Electron transport in ordered Sr0.25Ca0.75Te (space group Cmmm, No. 65) was studied in r2SCAN + spin-orbit coupling, where its thermopower at 600 K for a doping level of 1e+18 cm⁻³ equals -577 μV K⁻¹, its thermopower at 600 K for a doping level of 1e+19 cm⁻³ equals -380 μV K⁻¹, its thermopower at 600 K for a doping level of 1e+20 cm⁻³ equals -191 μV K⁻¹ and its thermopower at 600 K for a doping level of 1e+21 cm⁻³ equals -59 μV K⁻¹. Within HSE06 + spin-orbit coupling, free holes in BaAg2SiTe2Se2 (space group C2, No. 5) is found to have a thermopower at 600 K for a doping level of 1e+18 cm⁻³ of 454 μV K⁻¹, a thermopower at 600 K for a doping level of 1e+19 cm⁻³ of 260 μV K⁻¹ and a thermopower at 600 K for a doping level of 1e+20 cm⁻³ of 99 μV K⁻¹. Within r2SCAN + spin-orbit coupling, electrons in Cd2SnSiP4 (space group I-4) is found to have a thermopower at 600 K for a doping level of 1e+18 cm⁻³ of -458 μV K⁻¹, a thermopower at 600 K for a doping level of 1e+19 cm⁻³ of -282 μV K⁻¹, a thermopower at 600 K for a doping level of 1e+20 cm⁻³ of -160 μV K⁻¹ and a thermopower at 600 K for a doping level of 1e+21 cm⁻³ of -81 μV K⁻¹. Within HSE06 + spin-orbit coupling, electron transport in zinkosite (zinc(II) sulfate) is found to have a thermopower at 600 K for a doping level of 1e+18 cm⁻³ of -486 μV K⁻¹, a thermopower at 600 K for a doping level of 1e+19 cm⁻³ of -291 μV K⁻¹ and a thermopower at 600 K for a doping level of 1e+20 cm⁻³ of -118 μV K⁻¹.